[HSE06] orthorhombic Al3NiRh2TiHf2 (Amm2), neutral antisite Al on the Rh sublattice, 27-atom cell: density of electronic states g(E) within roughly 0.4 eV on either side of the Fermi level = 0.259 states/eV per atom
[HSE06] monoclinic Rh2AsSb (P21/c): density of electronic states g(E) within roughly 0.4 eV on either side of the Fermi level = 0.346 states/eV per atom
[HSEsol] rhombohedral Cu6Pd (R-3m): density of electronic states g(E) within roughly 0.4 eV on either side of the Fermi level = 0.225 states/eV per atom
[r²SCAN] rhombohedral Al9Cu4Pt2 (R3), Au substituting for Pt (site 2 of 2), 1 in 4: density of electronic states g(E) within roughly 0.4 eV on either side of the Fermi level = 0.230 states/eV per atom
[PBEsol] tetragonal Bi2SnZn (I-42d), Sc substituting for Sn, 1 in 8: density of electronic states g(E) within roughly 0.4 eV on either side of the Fermi level = 0.230 states/eV per atom
[PBEsol] rhombohedral ZnRh3Ca2 (R-3m), Ga substituting for Zn, 1 in 4: density of electronic states g(E) within roughly 0.4 eV on either side of the Fermi level = 0.831 states/eV per atom
[r²SCAN] hexagonal CuSc4C2Sb (P-6m2), Pb substituting for Sb, 1 in 4 (remark: doubtful: the cells may differ in a second way, such as a distortion that only some of them made, so their differences needn't come from the stated change): density of electronic states g(E) within roughly 0.4 eV on either side of the Fermi level = 0.475 states/eV per atom
[r2SCAN+SOC] PdNi2Ge2 (P1), In substituting for Pd (12-fold site), 1 in 6: density of electronic states g(E) within roughly 0.4 eV on either side of the Fermi level = 0.420 states/eV per atom
[HSE06] cubic Cu4PtTa (F-43m), Ni substituting for Cu, 25% Ni (remark: doubtful: the average over energy may be far from the value at the Fermi level itself, and can even change the other way): density of electronic states g(E) within roughly 0.4 eV on either side of the Fermi level = 0.271 states/eV per atom
[PBEsol] PtPd4Bi (C2/m): density of electronic states g(E) within roughly 0.4 eV on either side of the Fermi level = 0.782 states/eV per atom
[r²SCAN] orthorhombic VTiW2O8 (Pmm2), neutral W-site vacancy (site 2 of 2), 24-atom cell (remark: doubtful): density of electronic states g(E) within roughly 0.4 eV on either side of the Fermi level = 0.185 states/eV per atom, near-EF spin polarization = 58.35 %, total spin moment per cell = 3.837 μB
[vdW-DF-cx] Y4BiAsTe2 (P2/m), neutral Bi vacancy, 32-atom cell: density of electronic states g(E) within roughly 0.4 eV on either side of the Fermi level = 0.477 states/eV per atom
[HSE06] tetragonal Au2Nb (I4/mmm), neutral Au-site vacancy, 27-atom cell: density of electronic states g(E) within roughly 0.4 eV on either side of the Fermi level = 0.601 states/eV per atom
[r²SCAN] tetragonal Ag5Sc (P4/mmm): density of electronic states g(E) within roughly 0.4 eV on either side of the Fermi level = 0.413 states/eV per atom
[r²SCAN] Fe4Ir3Ni (C2/m), Os substituting for Fe, 1 in 16 (remark: not the ground state; doubtful: it relaxed to a cell whose proportions differ from the given one's by over 8%): density of electronic states g(E) within roughly 0.4 eV on either side of the Fermi level = 0.787 states/eV per atom, near-EF spin polarization = -26.91 %, total spin moment per cell = 57.83 μB, highest spin magnetic moment among all atomic sites = 3.299 μB
[LDA] Cu3AsS4 (P-43m), Pd substituting for Cu, 16.7% Pd: density of electronic states g(E) within roughly 0.4 eV on either side of the Fermi level = 0.435 states/eV per atom